First-principles data

* clean AlN(101̄0) slab, surface Al atom (bonded to 3 N, and to C of the adsorbate; 0.1 Å above the adsorbate-free surface's top heavy atom; one of 2 alike) beside reacted GaMe3 (split into CH3Ga (on Al and N) and 2 × CH3 (on Al)), surface coverage 1.08 nm⁻²: r2SCAN+rVV10 (remark: other products may be lower) shortest bond length Al-N 1.90 Å, longest bond length Al-N 1.95 Å, bond length Al-C (to the adsorbate) 1.99 Å